First-principles data

V2W3O14 (space group R-3m) by r²SCAN+U+rVV10 -> density 5.58 g/cm³
RbScSnO4 (space group Pm) by r2SCAN meta-GGA -> density 4.44 g/cm³, energy above competing phases 39 meV/atom
Ca4SbSe3 (space group Immm) by r²SCAN+rVV10 -> density 3.94 g/cm³, energy above competing phases 100 meV/atom, cohesive energy 4.39 eV/atom
Co4Ni3Sn7 (space group P6/mmm) by r2SCAN meta-GGA -> density 8.78 g/cm³, energy above competing phases 49 meV/atom, cohesive energy 4.02 eV/atom, states at Fermi level 0.50 per eV per atom
CoGeSb (space group P21/c) by r2SCAN meta-GGA -> density 8.01 g/cm³, energy above competing phases 123 meV/atom, cohesive energy 3.70 eV/atom, states at Fermi level 0.34 per eV per atom
WTa3S8 (space group Ama2) by r²SCAN+rVV10 -> density 6.99 g/cm³, energy above competing phases 30 meV/atom, cohesive energy 5.94 eV/atom, states at Fermi level 0.23 per eV per atom
Pt3Ga5Ge (space group P3m1) by r2SCAN meta-GGA -> density 10.59 g/cm³, energy above competing phases 4 meV/atom, cohesive energy 4.48 eV/atom, states at Fermi level 0.37 per eV per atom
ZnSmAsO (space group R-3m) by HSE06 hybrid DFT -> density 6.96 g/cm³, energy above competing phases 11 meV/atom
Ti4KGeO2Te2 (space group P4/mmm) by r2SCAN meta-GGA -> density 4.98 g/cm³, energy above competing phases 50 meV/atom, cohesive energy 5.04 eV/atom, states at Fermi level 0.39 per eV per atom
ScZr3C3 (space group C2/m) by r²SCAN+rVV10 -> density 5.63 g/cm³, energy above competing phases 29 meV/atom, cohesive energy 7.35 eV/atom, states at Fermi level 0.29 per eV per atom
Os3Se8 (space group R-3) by r2SCAN meta-GGA -> density 9.13 g/cm³, energy above competing phases 44 meV/atom, cohesive energy 4.23 eV/atom, states at Fermi level 0.51 per eV per atom
Ba7Cu8IrSi16O48 (space group P1) by HSE06 hybrid DFT -> density 4.29 g/cm³
Zr6Rb2O6N3 (space group P63/mcm) by r2SCAN meta-GGA -> density 5.63 g/cm³, energy above competing phases 83 meV/atom, cohesive energy 6.53 eV/atom, states at Fermi level 0.21 per eV per atom
AgS16AsF6 (space group C2/c) by r²SCAN+rVV10 -> density 2.69 g/cm³, energy above competing phases -19 meV/atom, cohesive energy 3.25 eV/atom
ReW2Si6 (space group Fmmm) by r2SCAN meta-GGA -> density 10.04 g/cm³, energy above competing phases 58 meV/atom, cohesive energy 6.00 eV/atom, states at Fermi level 0.24 per eV per atom
SrNiPd4Zn4 (space group P4/m) by r2SCAN meta-GGA -> density 8.92 g/cm³, energy above competing phases 197 meV/atom, cohesive energy 3.25 eV/atom, states at Fermi level 0.29 per eV per atom